First-principles data

## Sr$_{3}$Co$_{2}$O$_{6}$ in C2/m, No. 12
r2SCAN+U results
formation energy from the elements: -2.26 eV atom⁻¹

## AgScS$_{2}$ in I-42d, No. 122
r²SCAN results
formation energy from the elements: -1.29 eV atom⁻¹

## Zn$_{4}$Ti$_{3}$O$_{10}$ in C2/c, No. 15
HSE results
formation energy from the elements: -2.41 eV atom⁻¹

## Cd$_{4}$In$_{2}$Te$_{7}$ in C2, No. 5
HSEsol results
formation energy from the elements: -0.45 eV atom⁻¹

## Y$_{3}$O in P6$_{3}$22, No. 182
r²SCAN results
formation energy from the elements: -1.52 eV atom⁻¹

## Ni3Ga2Si4 in Immm
r²SCAN results
formation energy from the elements: -0.38 eV atom⁻¹

## GeAsSe in Pnna, No. 52
r2SCAN+rVV10 results
formation energy from the elements: -0.20 eV atom⁻¹

## Sc$_{4}$Zr$_{9}$S$_{24}$ in P-3m1, No. 164
r2SCAN+rVV10 results
formation energy from the elements: -1.88 eV atom⁻¹

## Ba$_{2}$Pb$_{6}$La$_{4}$V$_{5}$S$_{22}$ in P-1, No. 2
r2SCAN+rVV10 results
formation energy from the elements: -1.52 eV atom⁻¹

## HfZr2PS4 in R-3m
r²SCAN results
formation energy from the elements: -1.72 eV atom⁻¹

## KMg$_{3}$ScSb$_{4}$O$_{15}$ in P-3, No. 147
r²SCAN results
formation energy from the elements: -2.21 eV atom⁻¹

## MoO3 in Pa-3
r2SCAN+U results
formation energy from the elements: -1.89 eV atom⁻¹
experimental value: MoO3 (molybdite, Pnma): formation enthalpy = -745.2 kJ/mol (298.15 K)